First-principles data

Crystal & Case & Theory & Remark & Migration barrier of the pair of substitutional S and a vacancy on Ir sites (along [-101]) [eV] & Migration barrier of the pair of substitutional S and a vacancy on Ir sites (along [1-21]) [eV] & Migration barrier of the S interstitial or interstitialcy (along [-101]) [eV] & Migration barrier of the S interstitial or interstitialcy (along [1-21]) [eV] \\
\hline
lateral S diffusion within the coincidence-lattice interface of Ir(111) on N-terminated TiN(111) & periodic interface cell with 16:13 surface cells, 13.9° between the lattices, TiN strain 0.8% × 0.8% & r2SCAN meta-GGA & this method missed its lab check; an idealized interface & 2.21 & 2.21 & 1.36 & 1.36 \\